When wurtzite-structure GaN containing 8.33 at.% magnesium and 8.33 at.% tin relative to total cations (σ = 0, single SQS configuration, Ga40Mg4Sn4N48) is calculated with r²SCAN+rVV10, the mean bond length of Ga is 1.948 Å.